r2SCAN+rVV10 predicts that ZrO<sub>2</sub> (T phase, P42/nmc symmetry) (in-plane lattice fixed to the polar phase's (101) plane at -2% biaxial strain, most stable orientation of this phase) (remark: this method missed its lab check) has an energy difference from the polar Pca2_1 film, E − E<sub>film</sub>(Pca2_1) of 25.8 meV per formula unit.

HSE06 on r2SCAN+rVV10 geometries gives polar orthorhombic (Pca21) HfO2 with In on 6.25% of the cation sites and compensating vacancies on 1.56% of the O sites (clamped to the polar phase's (001) plane at +2% biaxial strain, in its own lowest orientation, one quasi-random Hf30In2O63 cell) (remark: not checked against measurements) an energy difference from the polar Pca2_1 film, E − E<sub>film</sub>(Pca2_1) of -11.6 meV per formula unit.

PBEsol predicts that monoclinic HfO<sub>2</sub> (P21/c) missing 3.12% of its O atoms, with the resulting vacancies uncompensated (constrained to polar-phase (111) (ε<sub>biaxial</sub> = +2%), own most stable orientation, Hf<sub>32</sub>O<sub>62</sub> per cell) (remark: not checked against measurements) has an energy difference from the polar Pca2_1 film, E − E<sub>film</sub>(Pca2_1) of -15.2 meV per formula unit.

LDA gives HfO<sub>2</sub>:Gd (Pca2₁, 6.25% cation-site substitution, 1.56% of O sites vacant for charge balance) (epitaxially strained to the (001) plane of the polar phase at +2% biaxial strain, in its own lowest-energy orientation, single Hf<sub>30</sub>Gd<sub>2</sub>O<sub>63</sub> SQS) (remark: not checked against measurements) an energy difference from the polar Pca2_1 film, E − E<sub>film</sub>(Pca2_1) of -14.3 meV per formula unit.